Computed values

r2SCAN+U run on CsV(SO4)2 [P-3] finished: bulk/shear modulus ratio = 1.29, longitudinal wave velocity = 4.22 km s⁻¹, transverse sound velocity = 2.61 km s⁻¹, average sound speed v_avg = 2.88 km s⁻¹, characteristic Debye temperature Θ = 345 K, glass limit of κ_lat = 0.85 W/m·K
r²SCAN run on Ti4In2BN [P-3m1] (remark: metallic, and in good metals electrons carry most of the heat) finished: bulk/shear modulus ratio = 1.47, longitudinal wave velocity = 6.37 km s⁻¹, transverse sound velocity = 3.81 km s⁻¹, average sound speed v_avg = 4.21 km s⁻¹, characteristic Debye temperature Θ = 506 K, glass limit of κ_lat = 1.3 W/m·K
r2SCAN+rVV10 run on Ba2TiSe4 [P21/m] finished: bulk/shear modulus ratio = 2.18, longitudinal wave velocity = 3.20 km s⁻¹, transverse sound velocity = 1.71 km s⁻¹, average sound speed v_avg = 1.91 km s⁻¹, characteristic Debye temperature Θ = 181 K, glass limit of κ_lat = 0.37 W/m·K
r²SCAN run on MnFeAl12 [Amm2] (remark: metallic, and in good metals electrons carry most of the heat) finished: bulk/shear modulus ratio = 1.48, longitudinal wave velocity = 7.56 km s⁻¹, transverse sound velocity = 4.51 km s⁻¹, average sound speed v_avg = 4.99 km s⁻¹, characteristic Debye temperature Θ = 605 K, glass limit of κ_lat = 1.5 W/m·K
r2SCAN+U run on Ni2V2O7 [C2/m] finished: bulk/shear modulus ratio = 2.73, longitudinal wave velocity = 6.87 km s⁻¹, transverse sound velocity = 3.41 km s⁻¹, average sound speed v_avg = 3.83 km s⁻¹, characteristic Debye temperature Θ = 500 K, glass limit of κ_lat = 1.5 W/m·K
r²SCAN run on Ag2Ru2O7 [C2/m] finished: bulk/shear modulus ratio = 4.97, longitudinal wave velocity = 4.09 km s⁻¹, transverse sound velocity = 1.63 km s⁻¹, average sound speed v_avg = 1.85 km s⁻¹, characteristic Debye temperature Θ = 221 K, glass limit of κ_lat = 0.66 W/m·K
r²SCAN run on Cu2Ge2As3P [C2] (remark: metallic, and in good metals electrons carry most of the heat) finished: bulk/shear modulus ratio = 3.68, longitudinal wave velocity = 4.50 km s⁻¹, transverse sound velocity = 2.01 km s⁻¹, average sound speed v_avg = 2.27 km s⁻¹, characteristic Debye temperature Θ = 247 K, glass limit of κ_lat = 0.63 W/m·K
r2SCAN+rVV10 run on La4Se3S [Cmmm] (remark: metallic, and in good metals electrons carry most of the heat) finished: bulk/shear modulus ratio = 2.13, longitudinal wave velocity = 4.49 km s⁻¹, transverse sound velocity = 2.41 km s⁻¹, average sound speed v_avg = 2.69 km s⁻¹, characteristic Debye temperature Θ = 266 K, glass limit of κ_lat = 0.57 W/m·K